According to r2SCAN+rVV10, H2O2 on fluorinated m-HfO2(001) (7.6 bridging F/nm²) (adsorbed as the whole molecule, 0.95 per square nanometre) (remark: one of several forms of this termination; the surface is metastable, as it has a lower form) has a net charge of the adsorbed species by Bader partitioning of 0.03 e and an adsorbate-induced shift of the vacuum level of -0.11 eV.
According to r2SCAN+rVV10, AlHMe2 adsorbed on hydroxylated α-Al2O3(0001), with 15.3 bridging OH per nm² (adsorbed as the whole molecule, 0.73 per square nanometre) has a net charge of the adsorbed species by Bader partitioning of 0.07 e and an adsorbate-induced shift of the vacuum level of 0.72 eV.
According to r2SCAN+rVV10, tricarbonyl(1,3-cyclohexadiene)ruthenium adsorbed on Si(100)-(2×1), with one Cl on each dimer atom (adsorbed as the whole molecule, 0.85 per square nanometre) has a net charge of the adsorbed species by Bader partitioning of 0.01 e and an adsorbate-induced shift of the vacuum level of 0.00 eV.
At the r2SCAN+rVV10 level, dicobalt hexacarbonyl tert-butylacetylene adsorbed on Ir(111), with a quarter layer of O in fcc hollows (2×2) (adsorbed as the whole molecule, 0.98 per square nanometre) (remark: at best metastable, as a reacted form is lower in r2SCAN+rVV10) shows a net charge of the adsorbed species by Bader partitioning of 0.20 e and a ΔWF on adsorption of -1.04 eV.
According to rev-vdW-DF2, c-C(CC)CHCHC(CO)CHCH/Ru(10-11) has a net charge of the adsorbed species by Bader analysis of -1.69 e, a Δφ on adsorption at 1.59 nm² per adsorbate of -0.43 eV and a harmonic ν_max of the adsorbate of 3078 cm^-1.
According to rev-vdW-DF2, Hf(CH3O)(MeCp)2(CH2) adsorbed on Si-terminated HfSi(210) (axes b < c < a) has a net charge of the adsorbed species by Bader analysis of -0.93 e, a Δφ on adsorption at 2.14 nm² per adsorbate of -0.94 eV and a harmonic ν_max of the adsorbate of 3151 cm^-1.
At the r2SCAN+rVV10 level, Sn(NMe2)4 adsorbed on bare Si0.5Ge0.5(100), with buckled dimers (p(2×2)) (adsorbed as the whole molecule, 0.82 per square nanometre) (remark: one random arrangement of the alloy; at best metastable, as a reacted form is lower in r2SCAN+rVV10) shows a net charge of the adsorbed species by Bader partitioning of -0.15 e and an adsorbate-induced shift of the vacuum level of -1.10 eV.
At the rev-vdW-DF2 level, NH on the Co/Si-terminated (110) surface of CoSi2 shows a net charge of the adsorbed species by Bader analysis of -1.46 e, a Δφ on adsorption at 1.21 nm² per adsorbate of -0.25 eV and a harmonic ν_max of the adsorbate of 3446 cm^-1.
According to rev-vdW-DF2, Rh(acac)3 on Rh(111) with 10.2 preadsorbed Si atoms per nm² (1.57 nm² cell, acac: acetylacetonate) has a net charge of the adsorbed species by Bader analysis of -1.44 e, an adsorption-induced work function shift Δφ of -1.49 eV and a harmonic ν_max of the adsorbate of 3115 cm^-1.
According to r2SCAN+rVV10, acetic acid adsorbed on a free monolayer of MoS2, with one top S in 16 missing (adsorbed as the whole molecule, 0.72 per square nanometre) has a net charge of the adsorbed species by Bader partitioning of -0.02 e and an adsorbate-induced shift of the vacuum level of -0.30 eV.
At the rev-vdW-DF2 level, Al(CH3CH(CH2)CH3) on the Al/Ni-terminated NiAl(110) surface shows a net charge of the adsorbed species by Bader analysis of 0.83 e, a Δφ on adsorption at 0.94 nm² per adsorbate of -0.51 eV and a harmonic ν_max of the adsorbate of 3001 cm^-1.
According to rev-vdW-DF2, Al(CH3CH(CH2)CH3)I* on Al-terminated Al3Ta(110) has a net charge of the adsorbed species by Bader analysis of -0.30 e, a Δφ on adsorption at 1.4 nm² per adsorbate of 0.00 eV and a harmonic ν_max of the adsorbate of 3001 cm^-1.
At the rev-vdW-DF2 level, SiH4 adsorbed on the Cl-precovered Si-terminated C54-TiSi2(111) surface (10.3 Cl/nm²) (surface cell area 1.36 nm²) (remark: the surface itself rearranges; the layer rearranges into a lower form than its reference; the layer has a lower arrangement that the search missed; may include a further rebuilding of the surface) shows a net charge of the adsorbed species by Bader analysis of 0.01 e, an adsorption-induced work function shift Δφ of 0.00 eV and a harmonic ν_max of the adsorbate of 2180 cm^-1.
At the rev-vdW-DF2 level, Ti(CH3CH(CH2)CH3)F3 on Al-terminated Al3Ti(110) shows a net charge of the adsorbed species by Bader analysis of -1.98 e, a Δφ on adsorption at 1.4 nm² per adsorbate of -0.12 eV and a harmonic ν_max of the adsorbate of 3003 cm^-1.
According to r2SCAN+rVV10, InMe3 adsorbed on α-cristobalite SiO2(101) with 4.9 F per nm² (adsorbed as the whole molecule, 0.61 per square nanometre) has a net charge of the adsorbed species by Bader partitioning of 0.03 e and an adsorbate-induced shift of the vacuum level of 0.00 eV.
At the rev-vdW-DF2 level, the molybdenum adatom on Mo(321) with preadsorbed chlorine at an areal density of 7.2 Cl atoms/nm² (surface cell area 1.11 nm²) shows a net charge of the adsorbed species by Bader analysis of 0.43 e, an adsorption-induced work function shift Δφ of -0.13 eV and a harmonic ν_max of the adsorbate of 197 cm^-1.
According to rev-vdW-DF2, SiH2N(C(CH3)(NCH3))(CH3) adsorbed at the (111) facet of Cu has a net charge of the adsorbed species by Bader analysis of -0.04 e, a Δφ on adsorption at 0.9 nm² per adsorbate of -1.31 eV and a harmonic ν_max of the adsorbate of 3075 cm^-1.
According to rev-vdW-DF2, W(CH3)4 on the (110) surface of tungsten has a net charge of the adsorbed species by Bader analysis of -1.01 e, a Δφ on adsorption at 1.14 nm² per adsorbate of -0.85 eV and a harmonic ν_max of the adsorbate of 3022 cm^-1.
At the r2SCAN+rVV10 level, Sn(NMe2)4 adsorbed on hydroxylated hexagonal La2O3(0001), with 10.0 OH per nm² (adsorbed as the whole molecule, 0.83 per square nanometre) (remark: one of several forms of this termination; the surface is metastable, as it has a lower form; a bond of the surface opens) shows a net charge of the adsorbed species by Bader partitioning of -0.12 e and an adsorbate-induced shift of the vacuum level of 0.88 eV.
According to r2SCAN+rVV10, N2H4 on NH-terminated θ-TaN(0001), a complete NH layer occupying the next N sites (adsorbed as the whole molecule, 1.12 per square nanometre) (remark: an idealized termination) has a net charge of the adsorbed species by Bader partitioning of 0.00 e and a ΔWF on adsorption of -0.29 eV.
According to rev-vdW-DF2, Si(CH3)2 on the (0001) surface of cobalt has a net charge of the adsorbed species by Bader analysis of 0.30 e, a Δφ on adsorption at 0.85 nm² per adsorbate of -0.61 eV and a harmonic ν_max of the adsorbate of 2992 cm^-1.
At the rev-vdW-DF2 level, CH2CH on the Al/Sc-terminated (111) surface of Al3Sc shows a net charge of the adsorbed species by Bader analysis of -1.97 e, a Δφ on adsorption at 1.16 nm² per adsorbate of -0.23 eV and a harmonic ν_max of the adsorbate of 2957 cm^-1.
At the rev-vdW-DF2 level, BBB on the Al/Rh-terminated (110) surface of RhAl shows a net charge of the adsorbed species by Bader analysis of -0.98 e, a Δφ on adsorption at 1.01 nm² per adsorbate of 0.10 eV and a harmonic ν_max of the adsorbate of 1117 cm^-1.
At the rev-vdW-DF2 level, CH3C(O)CHC(CH2)O adsorbed on Si-terminated NiSi2(111) shows a net charge of the adsorbed species by Bader analysis of -1.59 e, a Δφ on adsorption at 1.15 nm² per adsorbate of -0.24 eV and a harmonic ν_max of the adsorbate of 3169 cm^-1.
According to r2SCAN+rVV10, HCl adsorbed on AlN(10-10), with one F on each top Al and one H on each top N (coverage 1.08 per nm², intact) has a net charge of the adsorbed species by Bader partitioning of 0.03 e and an adsorbate-induced shift of the vacuum level of -0.07 eV.
According to r2SCAN+rVV10, EtOH adsorbed on bare monoclinic ZrO2(-111) (adsorbed as the whole molecule, 0.75 per square nanometre) has a net charge of the adsorbed species by Bader partitioning of 0.00 e and an adsorbate-induced shift of the vacuum level of -0.44 eV.
At the r2SCAN+rVV10 level, atomic H adsorbed on fluorinated anatase TiO2(001), with 4.7 terminal F per nm² (coverage 0.78 per nm²) (remark: a self-trapped state could be lower; the gap nearly closes, so it's sensitive to the cell and method; distant slab atoms move, so it may depend on the cell's size; the real surface's reconstruction is left out) shows a net charge of the adsorbed species by Bader partitioning of 0.60 e, an adsorbate-induced shift of the vacuum level of -0.46 eV and an adsorbate spin magnetic moment from Hirshfeld partitioning (absolute value) of 0.00 Bohr magnetons.
According to r2SCAN+rVV10, CoCp(CO)2 adsorbed on bare NiSi(010), in the setting Pnma, whose b is the shortest axis (adsorbed as the whole molecule, 0.89 per square nanometre) (remark: partly dissociated, with a bond stretched by over 18%; the thin slab distorts; the surface is metastable, as it has a lower form; a bond of the surface opens) has a net charge of the adsorbed species by Bader partitioning of -1.46 e and a ΔWF on adsorption of -0.27 eV.
At the rev-vdW-DF2 level, Mo(NH2)F3 adsorbed on the Mo/N-terminated (001) surface of β-Mo2N shows a net charge of the adsorbed species by Bader analysis of -1.20 e, a Δφ on adsorption at 1.08 nm² per adsorbate of -0.16 eV and a harmonic ν_max of the adsorbate of 3397 cm^-1.